| Crystal | Space group | Case | Functional | Remark | Result |
|---|---|---|---|---|---|
| (11-20) LuBiO3 surface | R3c | 11.8 Å slab | PET-MAD-S 1.6+D3(BJ) (machine-learned potential) | - | surface energy 1.32 J/m² |
| SrNi2P2 | I4/mmm | (100) surface, 7.8 Å film | HISS | doubtful: it includes the strain energy of another functional's geometry | surface energy 0.86 J/m² |
| Mg5Pd4In4 | P-1 | neutral Mg-on-In antisite, 26-atom cell, from the pure elements | r2SCAN+SOC | doubtful: it includes the strain energy of another functional's geometry | formation energy -0.23 eV |
| Ti2SnPtSe8 | C2/m | sheet, 1 layer | rVV10 | - | ionization potential 5.47 eV |